Calculated properties

bare GaN(10$\bar{1}$0) slab, one impact of a neutral 15 eV Ar atom, normally incident, impact parameters 1.79 Å (N, at the top) and 1.80 Å (Ga, 0.3 Å below the top), 0 K, depth zero at the highest host atom, positive inward, negative outward by r²SCAN molecular dynamics (remark: one trajectory, not a mean) => instantaneous penetration depth of the projectile at 63.2 fs -0.38 Å, instantaneous penetration depth of the projectile at 79.8 fs -0.94 Å, instantaneous penetration depth of the projectile at 93.9 fs -1.54 Å, instantaneous penetration depth of the projectile at 107.9 fs -2.16 Å, instantaneous penetration depth of the projectile at 121.9 fs -2.78 Å
molybdenum (110) with 0.5 monolayer of adsorbed oxygen in threefold hollow sites, forming a (2×1) superstructure, one impact of a neutral 15 eV Ar atom, θ = 0°, impact point 0.1 Å from the topmost atom, O, trajectory 0.10 Å from O sitting 1.1 Å above the top and 1.65 Å from top-level Mo, T = 0 K, depth measured downward from the host's top atom, negative above it by r²SCAN molecular dynamics (remark: one trajectory, not a mean) => instantaneous penetration depth of the projectile at 1.3 fs -4.46 Å, instantaneous penetration depth of the projectile at 8.9 fs -3.81 Å, instantaneous penetration depth of the projectile at 16.7 fs -3.16 Å, instantaneous penetration depth of the projectile at 25.7 fs -2.53 Å, instantaneous penetration depth of the projectile at 27.9 fs -2.42 Å, instantaneous penetration depth of the projectile at 55.3 fs -1.91 Å
reconstructed, unterminated β-Si$_3$N$_4$(0001) slab, one impact of a neutral 25 eV N atom, along the normal, targeting a point 0.1 Å from the highest Si, on a line 0.10 Å from Si 0.6 Å below the top and 1.66 Å from N at the top, slab at 0 K, depths under the host's highest atom (negative = above) by r²SCAN molecular dynamics (remark: one trajectory, not a mean) => instantaneous penetration depth of the projectile at 0.5 fs -2.86 Å, instantaneous penetration depth of the projectile at 3.9 fs -2.23 Å, instantaneous penetration depth of the projectile at 7.3 fs -1.60 Å, instantaneous penetration depth of the projectile at 10.7 fs -0.97 Å, instantaneous penetration depth of the projectile at 14.2 fs -0.45 Å, instantaneous penetration depth of the projectile at 17.6 fs -0.50 Å
restructured form of amorphous SiO$_2$ with F, one impact of a neutral 50 eV Ar atom, normally incident, impact parameters 0.81 Å (F, at the top) and 1.47 Å (Si, 1.3 Å below the top), 0 K, depth zero at the highest host atom, positive inward, negative outward by r²SCAN molecular dynamics (remark: one trajectory, not a mean; a learned potential made the glass) => instantaneous penetration depth of the projectile at 24.6 fs -0.02 Å, instantaneous penetration depth of the projectile at 31.2 fs 0.58 Å, instantaneous penetration depth of the projectile at 67.4 fs 3.73 Å, instantaneous penetration depth of the projectile at 187.8 fs 3.10 Å, instantaneous penetration depth of the projectile at 421.1 fs 2.49 Å, instantaneous penetration depth of the projectile at 670.5 fs 0.66 Å